- baddeleyite-type hafnium oxide, point defect Ta_i, charge +3, atom: Ta with 7 O at 2.03 to 2.35 Å and 1 Hf at 2.52 Å, part of the defect: r2SCAN ΔSCF (remark: such values missed their lab check, which had only other elements; the ground state's spin is unsure; the frozen core may make Ta's shifts 10 to 20% too large) Ta 4f XPS chemical shift vs. Ta on the Hf site (q = +1) -2.05 eV, initial-state contribution to the Ta 4f core-level shift relative to substitutional Ta on the Hf site in charge state +1 -1.75 eV, final-state relaxation contribution to the Ta 4f BE shift (reference: Ta on the Hf sublattice at charge +1) -0.30 eV